* triclinic STe$_7$W$_4$ in No. 1, molybdenum at the tungsten position (site 1 of 4), 1 out of 8: optB88-vdW calculated largest spacing between adjacent energy levels near the Fermi level 0.460 eV, calculated ε(lowest unoccupied) − ε(highest occupied) 0.460 eV
* PdPtSi in P4/nmm: LDA N(E) within ~0.4 eV of E$_F$ 0.223 states/eV per atom
* monoclinic CsS$_2$V in No. 15, (0 0 1) slab, 10.3 Å slab: MS1 (remark: doubtful: it includes the strain energy of another functional's geometry) surface energy per unit area 0.52 J m⁻²
* Cd7HgS7Se in Cm, neutral Cd interstitial, 32-atom cell, from the pure elements: GGA-PBEsol E$_f$ 0.96 eV
* TiTaSi4 in F222: r²SCAN a-axis lattice constant 4.788 angstrom, lattice parameter b 8.299 angstrom, c-axis length 8.589 angstrom
* hexagonal Cu$_{15}$Ni in No. 187, neutral copper-site vacancy (site 1 of 5), in the copper-rich limit, using a cell of 48 atoms: r2SCAN+rVV10 E$_f$ 1.25 eV
* triclinic Mg$_4$S$_{10}$SeTe in No. 2: r²SCAN density 3.050 g/cc, nearest-neighbor distance averaged over all atoms 2.359 angstrom, a-axis lattice constant 6.572 angstrom, lattice parameter b 6.823 angstrom, c-axis length 8.771 angstrom, average distance from Te to its 6 nearest neighbors 2.703 angstrom
* rhombohedral BrKO$_3$ in No. 160, (11$\bar{2}$0) slab, 8.9 Å slab: LDA ionization energy 6.85 eV
* rhombohedral MgS$_2$ in No. 166, (11$\bar{2}$0) slab, 3.9 Å slab: HSE06@PBE CBM depth below vacuum 3.55 eV
* GdPdSb, (10$\bar{1}$0)-oriented slab, thickness ~8 Å, Au replacing the outermost Pd atoms: r²SCAN N(E) within ~0.2 eV of E$_F$ 0.248 states/eV per atom, spin polarization around the Fermi energy 3.95 %, largest atomic spin magnetic moment 6.883 μ_B
* cubic K$_2$NbO$_6$Ru in No. 225, neutral potassium-site vacancy, vs. pure elements, 30 atoms/cell: MACE-MPA-0 (machine-learned potential) E$_f$ 3.40 eV
* monoclinic Al$_3$As$_5$In$_5$P$_3$ in No. 6, neutral arsenic-on-phosphorus antisite (next to 3 Al and 1 In), cell size N$_{atoms}$ = 32: r²SCAN calculated largest spacing between adjacent energy levels near the Fermi level 1.228 eV, calculated ε(lowest unoccupied) − ε(highest occupied) 1.228 eV
* orthorhombic As$_2$Cd in No. 33: HSE calculated E$_g$ 1.59 eV [measured: As2Cd (I4122): band gap 1.0 eV (298 K)]
* rutile O$_2$Sn, zinc at the tin position, 1 out of 8: DD-r2SCANH calculated largest spacing between adjacent energy levels near the Fermi level 2.444 eV, calculated ε(lowest unoccupied) − ε(highest occupied) 0.761 eV, net μ$_{spin}$ per cell 2 μ_B, largest atomic spin magnetic moment 0.309 μ_B [measured: undoped O2Sn (tetragonal, P42/mnm): band gap 3.6 eV]
* orthorhombic N$_6$Sr in No. 70, neutral nitrogen-site vacancy (2-fold site), in the nitrogen-rich limit, using a cell of 56 atoms: HSE E$_f$ 0.48 eV
* trigonal Pd$_2$Se$_3$Sn in No. 164, (0001) slab, 10.0 Å slab: PET-OMat-S (machine-learned potential) surface energy per unit area 0.25 J m⁻²
* monoclinic AuPdSb$_2$Sn$_6$ in No. 5, (1 0 0) slab, 11.6 Å slab: LDA (remark: doubtful: the cells may differ in a second way, such as a distortion that only some of them made, so their differences needn't come from the stated change) E$_{vac}$ − E$_F$ 4.42 eV
* triclinic CoNiPt$_2$ in No. 2: WC (remark: doubtful: it includes the strain energy of another functional's geometry) mixing enthalpy with respect to C2/m NiPt and C2/m CoPt -2.694 meV/atom
* tetragonal CrN$_5$Ti$_4$ in No. 139, (0 0 1) slab, 10.4 Å slab: r²SCAN (remark: not the ground state) N(E) within ~0.2 eV of E$_F$ 0.481 states/eV per atom, spin polarization around the Fermi energy 11.08 %, largest atomic spin magnetic moment 2.484 μ_B
* monoclinic Se$_6$TiZr$_2$ in No. 12: HSE06+D3 calculated E$_g$ 0.63 eV
* monoclinic S$_5$SeSr$_6$ in No. 12, (0 1 0) slab, 19.1 Å slab: GGA-PBEsol CBM depth below vacuum 2.16 eV
* orthorhombic Al$_2$S$_4$Sr in No. 66, zinc at the aluminum position, 1 out of 12: r2SCAN+D3(BJ) substitution energy 2.96 eV
* tetragonal FeGe$_2$ in No. 140, osmium at the iron position, 1 out of 8: r²SCAN N(E) within ~0.4 eV of E$_F$ 0.401 states/eV per atom, spin polarization around the Fermi energy -8.13 %, net μ$_{spin}$ per cell 12.57 μ_B, largest atomic spin magnetic moment 2.185 μ_B
* orthorhombic AlAu in No. 62, iron at the gold position, Fe doping level: 25%: PBEsol+SOC N(E) within ~0.4 eV of E$_F$ 0.450 states/eV per atom, net μ$_{spin}$ per cell 1.454 μ_B, largest atomic spin magnetic moment 1.690 μ_B, maximum on-site orbital magnetic moment (absolute value) 0.062 μ_B
* 1T-HfSe$_2$, ruthenium at the hafnium position, Ru doping level: 25%: PBEsol+SOC (remark: doubtful: the moment doesn't fit the electron count, so bands are partly filled on this k-mesh) net μ$_{spin}$ per cell 0.676 μ_B, largest atomic spin magnetic moment 0.421 μ_B, maximum on-site orbital magnetic moment (absolute value) 0.082 μ_B
* monoclinic AgInMgSSe$_2$ in No. 8: r²SCAN density 4.620 g/cc, nearest-neighbor distance averaged over all atoms 2.522 angstrom, a-axis lattice constant 13.89 angstrom, lattice parameter b 4.158 angstrom, c-axis length 5.998 angstrom, cell angle beta (conventional cell) 115.0 deg
* tetragonal Co$_5$NiS$_8$ in No. 119, neutral nickel-on-sulfur antisite (next to 3 Co and 1 Ni), cell size N$_{atoms}$ = 28: GGA-PBEsol N(E) within ~0.4 eV of E$_F$ 0.771 states/eV per atom
* cubic AgIn$_2$ in No. 225, neutral interstitial oxygen, in the silver-rich limit, using a cell of 24 atoms: GGA-PBEsol (remark: doubtful) E$_f$ -0.86 eV
* tetragonal FeGaNbNi in No. 119, (1 0 0) slab, 7.7 Å slab: mBEEF (remark: doubtful: it includes the strain energy of another functional's geometry) surface energy per unit area 2.46 J m⁻²
* monoclinic Br$_2$Cl$_4$Tl$_2$Zr in No. 12, iodine at the bromine position, 1 out of 8: LDA calculated largest spacing between adjacent energy levels near the Fermi level 2.670 eV, calculated ε(lowest unoccupied) − ε(highest occupied) 2.670 eV
* β-GaSe in No. 194, aluminum at the selenium position, 1 out of 16: rVV10 calculated ε(lowest unoccupied) − ε(highest occupied) 0.000 eV
* BaWN3 in P1, neutral Ba vacancy (site 1 of 2), 30-atom cell: r²SCAN (remark: doubtful) largest atomic spin magnetic moment 0.222 μ_B